First-principles data

monoclinic wolframite ScNbO<sub>4</sub>, Ge incorporated on the Nb sublattice (Ge<sub>Nb</sub>), 1 in every 8 substituted
functional: r2SCAN+rVV10
net spin magnetic moment per cell: 1 μ_B
maximum atom-resolved spin moment: 0.326 μ_B

MgAu<sub>2</sub>O<sub>4</sub> (magnesium gold oxide) (C2/c), neutral Au-on-Mg antisite defect (Au<sub>Mg</sub>), 28-atom host supercell
functional: optB88-vdW
net spin magnetic moment per cell: 0.999 μ_B
maximum atom-resolved spin moment: 0.416 μ_B

TiFeCo4 (F-43m)
functional: GGA-PBEsol
remark: doubtful
net spin magnetic moment per cell: 29.12 μ_B
maximum atom-resolved spin moment: 2.762 μ_B

Ba2AuSb (Fm-3m), neutral Au-on-Sb antisite, 32-atom cell
functional: GAM
remark: doubtful
net spin magnetic moment per cell: 2 μ_B

Ca<sub>6</sub>SnO<sub>8</sub> (calcium tin oxide) (Fm-3m), Fe incorporated on the Sn sublattice (Fe<sub>Sn</sub>), 1 in every 4 substituted
functional: GGA-PBEsol
net spin magnetic moment per cell: 1.999 μ_B
maximum atom-resolved spin moment: 1.793 μ_B

Ga4GeSiO10 (P-1), neutral Ga vacancy (site 1 of 2), 32-atom cell
functional: M06-SX
net spin magnetic moment per cell: 3 μ_B
maximum atom-resolved spin moment: 0.750 μ_B

MnO (manganese oxide) (R-3m), Bi incorporated on the Mn sublattice (Bi<sub>Mn</sub>), -3.6% biaxial strain in the (0001) plane, 1/14 doping
functional: GGA-PBEsol
remark: doubtful: the moment doesn't fit the electron count, so bands are partly filled on this k-mesh
net spin magnetic moment per cell: 4.47 μ_B
maximum atom-resolved spin moment: 4.196 μ_B

delafossite AgInO2 (R-3m), Cr substituting for Ag, 7.69% Cr
functional: r²SCAN
remark: doubtful: the moment doesn't fit the electron count, so bands are partly filled on this k-mesh
net spin magnetic moment per cell: 4.75 μ_B
maximum atom-resolved spin moment: 3.419 μ_B